Task: estimate the r2SCAN+rVV10 result for ScVCO2 in P21/m.
Answer: magnetic moment per atom 0.00 μ_B/atom

Q: What does r2SCAN+U give for rhombohedral Ni2ScRuO6 in R3?
A: The largest local moment is 1.65 μB, the saturation magnetization is 0.11 T and the energy gain of the FM state over the most stable alternative spin configuration is -89 meV per magnetic atom.

Q: What does r2SCAN+U give for orthorhombic K2CuMnF6 in Cmmm?
A: The magnetic moment per atom is 0.00 μ_B/atom.

Q: What does PBE linear response, Monte Carlo give for tetragonal ZrFe4Zn4Al4 in I4/mmm (transition: Curie)?
A: The linear-response Curie temperature T_C is 369 K.

Task: estimate the GGA-PBE result for tetragonal La2Pt2Sn in P4/mbm.
Answer: E_form -1.10 eV atom⁻¹

Task: estimate the r2SCAN+rVV10 result for triclinic HgPt2I6 in P-1.
Answer: E_form -0.17 eV atom⁻¹

Q: What does r2SCAN+rVV10 give for trigonal EuIBr in P3m1?
A: The calculated direct gap E_g^dir is 1.12 eV.

Q: What does r²SCAN give for trigonal KLiSiF6 in P312?
A: The magnetic moment per atom is 0.00 μ_B/atom.